Calculated properties

an O vacancy with added F near the interface of amorphous HfO2 on amorphous InGa3Zn2O8, 2.5 Å into the amorphous InGa3Zn2O8 from interface 1 by r2SCAN meta-GGA (remark: one site in one model; includes a wider rearrangement of the stack; a lower structure may be missing; not checked against measurements) => binding energy (positive if bound) relative to interstitial F 5.4 Å into the amorphous InGa3Zn2O8 (Fermi level at the VBM of amorphous InGa3Zn2O8) 1.61 eV